Formula; Space group; Case; Functional; Remark; Result; experiment
RhCaO6I; P312; -; LDA; -; calculated smallest direct gap 1.706 eV; -
SrNiBr6; R-3m; -; vdW-DF2; -; formation energy per atom -1.2 eV/atom; -
Cu7Te; Fm-3m; -; PBEsol; -; "mass density 9.224 g/cm3; mean nearest-neighbour distance 2.631 angstrom; unit-cell parameter a 7.442 angstrom; Cu-site bond length averaged over the 12 nearest neighbours 2.631 angstrom"; -
Rh4MgCa3N4; I-42m; -; HSE06; -; mean atomic volume 15 Å³/atom; -
2H-SnS2; P-3m1; -1.5% biaxial strain in the (0001) plane; r2SCAN+D3(BJ); -; calculated bandgap energy 1.8 eV; unstrained SnS2 (hexagonal, P-3m1): band gap = 2.3 eV
GaNi2Mg; P4/mmm; -; vdW-DF-cx; -; calculated bandgap energy 0.0 eV; -
GaCu4Lu; Cmmm; -; sX-LDA; -; average DOS within approximately ±0.2 eV of the Fermi level 0.319 states/eV per atom; -
FeCr3Mo2; R-3m; -; PBEsol; without LO-TO splitting; highest Γ-point phonon frequency 394 cm⁻¹; -